First-principles data

one absorbed water molecule (undissociated or split into a hydroxyl pair) in an amorphous oxide with cation ratio In:Ga:Zn = 4:2:3 / r2SCAN (remark: a learned potential made the glass; not checked against measurements, and a related check on crystals missed) / standard deviation over sites beside voids of the energy as two hydroxyls less that as the whole molecule 0.26 eV
one added water molecule (whole or as two hydroxyls) in amorphous In-Zn oxide (In:Zn = 5:1) / HSE06 (relaxed in HSE06) (remark: a learned potential made the glass; not checked against measurements, and a related check on crystals missed) / standard deviation over sites beside voids of the energy as two hydroxyls less that as the whole molecule 0.38 eV